First-principles data

r2SCAN+rVV10 run on amorphous HfO2 with 6.7 OH per nm², reaction C3H7Cl2Si* + H* → C3H8 + Cl2Si* at a full inhibitor layer of trichloro(propyl)silane (bound by Si(nPr)Cl3 + H* → SiC3H7Cl2* + HCl; 2.5 per nm²), 1.19 nm² cell (remark: one patch of a glass that a learned potential made) finished: Bader charge of the reacting O atom at the transition state = -1.30 e, Bader charge of the reacting H atom at the transition state = 0.06 e, Bader charge of the reacting Si atom at the transition state = 3.03 e, Bader charge of the reacting C atom at the transition state = -0.16 e
r2SCAN meta-GGA run on diamond cubic silicon, interstitial Co atom, in the lowest form on its migration path (remark: this method missed its lab check) finished: relaxation volume (charge +1, Fermi level at the valence band top) = 2.8 Å³, relaxation volume (charge +1, Fermi level at the conduction band bottom) = 0.0 Å³
ωB97M-V//PBE0-D3(BJ) run on the gas-phase reaction SbH2(NEtMe) → SbH2(NHMe) + C2H4 (remark: not checked against measurements) finished: activation enthalpy at 298 K (one step) = 265.9 kJ/mol, Gibbs energy of activation at 298 K and 1 bar (one step) = 266 kJ/mol, Gibbs energy of activation at 500 K and 1 bar (one step) = 266 kJ/mol, Gibbs energy of activation at 700 K and 1 bar (one step) = 266 kJ/mol
r2SCAN+rVV10 run on hydrogenated amorphous silicon carbonitride (SiCN:H) with 39% H (modelled as Si36N22C28H54), reaction Si-H + HCl → Si-Cl + H2 of one molecule with one Si-H bond, at the bond with the lowest transition state found (remark: barely checked against measurements; the glass is a bond-switching model; probably about 0.2 eV too low, to judge by coupled cluster on molecules) finished: activation barrier (from the molecule's lowest state beside the bond) = 0.27 eV
ωB97X-D3(BJ) run on gaseous TaF4(OiPr), name: tetrafluoro(isopropoxo)tantalum finished: largest F-Ta-O angle = 112 degrees
HSE06 on r2SCAN+rVV10 geometries run on two-layer vdW heterostructure stacked AbA CbC with WSe2 beneath WSSe (Se-W-S from the bottom), sites lettered from the bottom, anions in capitals, strained to a common lattice (remark: not checked against measurements) finished: valence band maximum relative to the vacuum above (at Γ) = -6.072 eV, share of the valence band maximum on layer 1 from the bottom = 18 %, share of the valence band maximum on layer 2 from the bottom = 82 %, conduction band minimum relative to the vacuum above (at K) = -4.188 eV, share of the conduction band minimum on layer 1 from the bottom = 0.00 %, share of the conduction band minimum on layer 2 from the bottom = 100 %
r2SCAN+rVV10//rev-vdW-DF2 run on Ir(CH3NC(CH3)NCH2)(ads) on Ir(111) (remark: the same calculation in rev-vdW-DF2 missed its lab check) finished: formation energy (against Ir(s), CH4(g), NH3(g) and H2(g)) = 4.94 eV
r2SCAN meta-GGA run on alpha-aluminum oxide, interstitial Cu atom, in the lowest form on its migration path (remark: not checked against measurements) finished: lowest principal value of the elastic dipole (positive if it expands the crystal) (charge +1, Fermi level at the valence band top) = 11.5 eV, middle principal value of the elastic dipole (positive if it expands the crystal) (charge +1, Fermi level at the valence band top) = 11.5 eV, highest principal value of the elastic dipole (positive if it expands the crystal) (charge +1, Fermi level at the valence band top) = 28.3 eV
ωB97M-V//ωB97X-D3(BJ) run on gaseous Co(SiH3), name: (silyl)cobalt finished: Co 3d share of the orbital emptied by vertical ionization = 61 %, Co 4s share of the orbital emptied by vertical ionization = 31 %, Si 3p share of the orbital emptied by vertical ionization = 7 %, root-mean-square radius of the orbital emptied by vertical ionization = 1.3 Å
r2SCAN meta-GGA run on amorphous InGaZnO_x (In/Ga/Zn molar ratio 1/2/1), O atom (bonded to 3 Ga and 1 Zn; 3.22 Å from the defect) at interstitial H (charge -1; as a hydroxyl; nearest metals Ga at 2.5 Å, Ga at 2.6 Å, Ga at 2.6 Å, Ga at 2.6 Å and In at 2.6 Å) (remark: such values missed their lab check; a learned potential made the glass; metals trap two of the electrons, and in HSE06 such forms are almost never as stable as charge +1) finished: quadrupole coupling C_Q of ¹⁷O = 2.61 MHz, field-gradient asymmetry η = 0.33
DFT (PBEsol) run on Σ5 (210)[001] symmetric tilt grain boundary in rock-salt TiN (remark: not checked against measurements) finished: grain boundary energy = 1.956 J/m²
HSE06-D3//r2SCAN+rVV10 run on atomic F adsorbed on bare MgO(100), coverage 0.71 per nm² (remark: not checked against measurements) finished: adsorption energy (negative if bound) = -1.37 eV, adsorption energy (against half a free F2 molecule) = -0.60 eV
r2SCAN meta-GGA run on one added water molecule (whole or as two hydroxyls) in amorphous In-Ga-Zn oxide (In:Ga:Zn = 1:4:1), charge 0, as two hydroxyls, with O bonded to Ga at 1.84 Å, Zn at 2.09 Å, and O bonded to In at 2.21 Å, In at 2.26 Å, In at 2.44 Å (remark: a learned potential made the glass) finished: highest harmonic wavenumber of the defect's atoms, with the host held = 3487 cm-1, mean Bader charge of that O = -1.29 e
HSE06 on r2SCAN+rVV10 geometries run on Yb-substituted GaN in the layered hexagonal phase, kept flat, with Yb at 33.3% cation-site occupancy, stress-free, one quasi-random Ga32Yb16N48 cell (remark: not checked against measurements) finished: energy relative to the wurtzite phase = 247.9 meV per formula unit
a collision-limit estimate on ωB97M-V//PBE0-D3(BJ) run on gas-phase reaction SrCl2 → SrCl + Cl (remark: not checked against measurements) finished: log10 of an upper bound on the high-pressure rate constant in s⁻¹ (200 °C) = -37.6, log10 of an upper bound on the high-pressure rate constant in s⁻¹ (300 °C) = -28.3, log10 of an upper bound on the high-pressure rate constant in s⁻¹ (400 °C) = -21.7
HSE06 hybrid DFT run on A-type lanthana, Ti substituting for La, in its lowest form at each charge (remark: not checked against measurements) finished: relaxation volume (charge +1, Fermi level at the valence band top) = -0.1 Å³, relaxation volume (charge +1, Fermi level at the conduction band bottom) = 0.8 Å³, slope of the formation energy with tensile biaxial strain in the (001) plane (charge +1, Fermi level at the valence band top) = 170 meV/%, slope of the formation energy with tensile strain under uniaxial stress along [100] (charge +1, Fermi level at the valence band top) = 29 meV/%
HSE06 hybrid DFT run on polar orthorhombic ZrO2 whose cation sites are 3.12% La and 3.12% Y, with 1.56% of the O sites vacant to compensate, stress-free, one quasi-random Zr30LaYO63 cell finished: mean static permittivity (at fixed strain) = 25.4, static permittivity along the long axis a (at fixed strain) = 21.7, static permittivity along b (at fixed strain) = 26.5, static permittivity along the polar axis c (at fixed strain) = 28.0
r2SCAN meta-GGA run on Ge dangling bond (backed by two Ge and one O) with added OH near the interface of Al2O3 on Ge(001), 0.8 Å into the Ge from interface 1, the upper (001) face of Ge against Al2O3 (remark: one site in one model; the passivant also bonds to other atoms; this method missed its lab check) finished: O-H bond length (charge state 0) = 0.965 Å, harmonic O-H stretch wavenumber (charge state 0) = 3769 cm-1, anharmonic O-H stretch wavenumber (charge state 0) = 3594 cm-1, harmonic O-D stretch wavenumber (charge state 0) = 2744 cm-1, anharmonic O-D stretch wavenumber (charge state 0) = 2650 cm-1
DFT (PBEsol) run on PbPd2La2 (P4/mbm, no. 127), r2SCAN structure finished: product ρλ of resistivity and mean free path (constant mean free path, along a) = 20.3 ×10⁻¹⁶ Ω m², product ρλ of resistivity and mean free path (constant mean free path, along c) = 17.1 ×10⁻¹⁶ Ω m², product ρλ of resistivity and mean free path (constant mean free path, from the conductivity's mean over directions) = 19.1 ×10⁻¹⁶ Ω m²
rev-vdW-DF2 run on AlClF2* → AlClF* + F* on Al/Rh-terminated RhAl(110) finished: Al-F distance in the transition state (breaking bond) = 3.02 Å, magnitude of the transition state's imaginary frequency (rigid slab) = 78 cm-1, net Bader charge on the adsorbate in the transition state = -0.56 e, zero-point correction to the forward barrier = -0.02 eV
HSE06 on r2SCAN geometries run on amorphous InGaZnO_x (In/Ga/Zn molar ratio 2/3/1), Ga atom (bonded to 4 O; to 5 O without the defect; 1.90 Å from the defect) at an O vacancy (charge +2; the missing O was bonded to 1 In, 2 Ga and 1 Zn; nearest metals Ga at 1.9 Å, Ga at 2.2 Å, Zn at 2.3 Å, In at 2.7 Å and Ga at 3.0 Å) (remark: such values missed their lab check; a learned potential made the glass) finished: quadrupole coupling C_Q of ⁷¹Ga = -22.1 MHz
rev-vdW-DF2//r2SCAN+rVV10 run on bare W(110) slab, bis(diethylamino)silane adsorbed, 1.13 nm² cell (remark: this method missed its lab check on desorption; crowded by its periodic images) finished: molecular adsorption energy (negative if bound) = -3.50 eV
r2SCAN meta-GGA run on Y-doped ferroelectric orthorhombic ZrO2 (Pca2_1, 12.5% of cation sites) with charge-compensating vacancies on 3.12% of the O sites and the dopants successively filling adjacent cation planes perpendicular to the a axis, stress-free, Zr28Y4O62 cell, single domain, axis 1 the long one and 3 along the polarization as counted from fluorite (remark: not checked against measurements; the polar phase is strongly distorted) finished: elastic constant C11 = 320 GPa, elastic constant C22 = 392 GPa, elastic constant C33 = 380 GPa, elastic constant C23 = 124 GPa, elastic constant C13 = 99 GPa, elastic constant C12 = 118 GPa
r2SCAN on HSE06 geometries run on 4H-silicon carbide, Mn substituting for Si, 4H polytype, charge +1, spin 1, on the hexagonal site of Si, about C3v symmetry, nucleus: Si with 4 C at 1.87 to 1.90 Å, 3.11 Å from the atom with the most spin, mean of 3 alike (remark: may be spin-contaminated; the isotropic part lacks core polarization) finished: isotropic ²⁹Si hyperfine coupling a = -9.10 MHz, axial ²⁹Si hyperfine coupling b (A∥ = a + 2b) = -1.09 MHz
optB88-vdW//rev-vdW-DF2 run on CH3CHCH2* dissociation to CH3CHCH* + H* at the (111) surface of copper (remark: the same calculation in rev-vdW-DF2 missed its lab check) finished: activation barrier from the adsorbed reactant = 1.44 eV, energy of the transition state relative to the gas-phase reactant = 0.97 eV
rev-vdW-DF2 run on unmodified silver (111), ordered monolayer of the thiol C2H6S (R-SH → RS* + ½ H2, R = ethyl), 5.56 molecules per nm², 2 per cell (remark: not checked against measurements; without the metal adatoms that real thiolates bind) finished: reaction energy per molecule (from the uncoated surface and the gas, negative if favourable) = -0.73 eV, reaction energy per area (from the uncoated surface and the gas, negative if favourable) = -4.0 eV/nm²
HSE06 hybrid DFT run on O-vacancy defect with NH added, near the a-HfO2/a-In2O3 heterointerface, 6.5 Å into the amorphous In2O3 from interface 1 (remark: one site in one model; a lower structure may be missing; not checked against measurements) finished: binding energy (positive if bound) relative to a free NH radical (Fermi level at the CBM of amorphous In2O3) = 3.76 eV
DD-PBE0 on HSE06 geometries run on β-Si3N4 (P63/m), Mg on Si's site next to interstitial H, charge 0, spin 1/2, about Cs symmetry, nucleus: N with 2 Si at 1.73 to 1.74 Å and 1 Mg at 1.94 Å, with the most spin finished: isotropic ¹⁴N hyperfine coupling a = 22.5 MHz, axial ¹⁴N hyperfine coupling b (A∥ = a + 2b) = 35.3 MHz, quadrupole coupling eQVzz/h of ¹⁴N = 4.91 MHz, net spin on the atom (in its Voronoi cell) = 0.723 electrons
HSE06 hybrid DFT run on polar orthorhombic (Pca21) Hf0.5Zr0.5O2 with In on 6.25% of the cation sites and Ta on 6.25% of the cation sites, stress-free, one quasi-random Hf14Zr14In2Ta2O64 cell, single domain, axis 1 the long one and 3 along the polarization as counted from fluorite (remark: not checked against measurements) finished: piezoelectric constant e33 = -1.43 C/m², piezoelectric constant e31 = -2.34 C/m², piezoelectric constant e32 = -1.60 C/m², piezoelectric constant e15 = -0.37 C/m², piezoelectric constant e24 = 0.57 C/m²
optB88-vdW//r2SCAN+rVV10 run on amorphous Ta2O5 with 4.7 OH per 100 Å² of surface, reaction O-H* + Hf(NMe2)4 → O-Hf(NMe2)3* + HNMe2 (Hf(NMe2)4 = tetrakis(dimethylamido)hafnium) at a full inhibitor layer of ethanol (bound by EtOH + OH* → C2H5O* + H2O; 4.7 per nm²), less one molecule per cell,, 1.27 nm² cell (remark: not checked against measurements; one patch of a glass that a learned potential made; the slab has a lower form) finished: reaction energy (from the separated reactants to the adsorbed products) = -2.23 eV, reaction energy (from the separated reactants to the separated products) = -1.94 eV
PBE0-D3(BJ)/SMD//B3LYP-D4 run on Ge–Si bond oxidation in Ge(SiH3)(OH)2-SiH3 (SiGe cluster model) by aqueous H2O2, 4 further explicit waters, etchant at 1 mol/L, multistep oxidation (remark: this method missed its lab check; the change with temperature is unreliable; ωB97M-V's barriers for Ge and SiGe are far above those from measured etch rates) finished: log10 of the Eyring rate per bond in s⁻¹ (80 °C, 1 mol/L of etchant) = -0.6
DFT (PBEsol) run on polar orthorhombic Hf0.5Zr0.5O2 whose cation sites are 6.25% Gd and 3.12% Si, with 1.56% of the O sites vacant to compensate, stress-free, one quasi-random Zr15Hf14Gd2SiO63 cell, lowest unconstrained path found for polarization reversal in 32 formula units (remark: not checked against measurements) finished: switching barrier = 22.7 meV per formula unit